r2SCAN+U gives orthorhombic MnVF₄ (space group Cmmm) a compression modulus of 99 GPa. r2SCAN gives Ni5AlB2 (space group Immm) a nickel 3d density of states at the Fermi energy per eV per nickel atom of 0.44, an aluminum 3p density of states at the Fermi energy per eV per aluminum atom of 0.36 and a boron 2p density of states at the Fermi energy per eV per boron atom of 0.23. r2SCAN predicts that hexagonal NiTa₃S₆ (space group P6₃22) has an average atomic basin volume of nickel from Bader analysis of 10.3 Å3, an average atomic basin volume of tantalum from Bader analysis of 13.0 Å3 and an average atomic basin volume of sulfur from Bader analysis of 20.7 Å3. r2SCAN gives tetragonal HfRh₅Zn₄ (space group P4/mmm) an absorption cross section per particle volume (C_abs/V) for a small sphere immersed in water, 400 to 700 nm of 17 μm²/μm³ and an absorption cross section per particle volume (C_abs/V) for a small sphere immersed in water, 700 to 1350 nm of 6.7 μm²/μm³. r2SCAN+rVV10 predicts that hexagonal Cs₂Rb₄BiSb (space group P6̄m2) has a cell volume per atom of 51.7 Å³ per atom. r2SCAN predicts that Sr4SnSi3 (space group Pmm2) has an absorption cross section per particle volume (C_abs/V) for a small sphere immersed in water, 400 to 700 nm of 10 μm²/μm³ and an absorption cross section per particle volume (C_abs/V) for a small sphere immersed in water, 700 to 1350 nm of 6.6 μm²/μm³. r2SCAN+rVV10 predicts that C9H11Cu2N15 (space group P-1) has a stiffness matrix element C11 of 57.3 GPa, a stiffness matrix element C12 of 15.3 GPa, a stiffness matrix element C13 of 16.9 GPa, a stiffness matrix element C22 of 29.9 GPa, a stiffness matrix element C23 of 18.3 GPa and a stiffness matrix element C33 of 35.9 GPa. r2SCAN predicts that hexagonal BaSrSn (space group P6̄2m) has a ΔEf of -0.76 eV/atom. r2SCAN+U gives MgMnO4 (space group C2221) an average atomic basin volume of magnesium from Bader analysis of 4.7 Å3, an average atomic basin volume of manganese from Bader analysis of 7.3 Å3 and an average atomic basin volume of oxygen from Bader analysis of 14.9 Å3. r2SCAN+U shifted to the HSE06 gap predicts that triclinic Co₃Mn₃Nb₂O₁₆ (space group P1) has a n(0) of 2.50, an ε∞ of 6.24, a refractive index at 589 nm of 2.69, a birefringence in the long-wavelength limit of 0.147, a birefringence (λ = 589 nm) of 0.185 and an optical absorption edge at 1 μm⁻¹ (direct transitions only) of 2.67 eV. r2SCAN shifted to the HSE06 gap predicts that monoclinic Li₂DyTmSe₄ (space group P2/m) (remark: 4f levels left out) has a calculated absorption onset energy minus bandgap of 1.15 eV, an optical absorption edge at 10 μm⁻¹ (direct transitions only) of 3.60 eV, a direct-transition absorption coefficient α(589 nm) of 0.00 per μm and an ideal solar cell efficiency for a 0.5 μm thick absorber with direct absorption only of 1.2 %. r2SCAN gives Ti2TaIr (space group P42/mmc) an imaginary part of the interband dielectric function at 0.5 eV of 70, an imaginary part of the interband dielectric function at 0.75 eV of 58, an imaginary part of the interband dielectric function at 1 eV of 38, an imaginary part of the interband dielectric function at 1.25 eV of 36, an imaginary part of the interband dielectric function at 1.5 eV of 41 and an imaginary part of the interband dielectric function at 2 eV of 35. r2SCAN predicts that tetragonal Ba₂RhPdGe (space group P4/nmm) has a mean Bader charge on barium atoms of 1.17 e, a mean Bader charge on rhodium atoms of -0.60 e, a mean Bader charge on palladium atoms of -1.38 e and a mean Bader charge on germanium atoms of -0.36 e. r2SCAN predicts that monoclinic Ag₂HfAs₂O₆ (space group C2/m) has a stiffness matrix element C46 of 6.7 GPa. r2SCAN gives tetragonal CaPdIn₅ (space group P4/mmm) a Vzz at the Ca nucleus of 0.28 ×10²¹ V/m², a (Vxx − Vyy)/Vzz at the Ca site of 0.00, a Ca quadrupolar coupling magnitude of 0.274 MHz, a highest zero-field quadrupole resonance frequency of the Ca nuclei of 0.059 MHz, a Vzz at the Pd nucleus of -0.35 ×10²¹ V/m² and a (Vxx − Vyy)/Vzz at the Pd site of 0.00. r2SCAN predicts that orthorhombic TiP₂ (space group Pnma) has a mean Bader charge on titanium atoms of 1.51 e and a mean Bader charge on phosphorus atoms of -0.75 e.